Simulation summary

We ran HSE06 on r2SCAN geometries on a Ga atom (bonded to 5 O; 3.98 Å from the defect) at interstitial H (charge +1; as a hydroxyl; nearest metals Zn at 2.5 Å, In at 2.6 Å, Zn at 2.6 Å, In at 2.8 Å and In at 3.0 Å) in low-density non-crystalline InGaZnO4 (mass density 4.75 g/cm³) (remark: such values missed their lab check; a learned potential made the glass) and found that its ⁷¹Ga NMR quadrupolar coupling parameter C_Q is 10.1 MHz.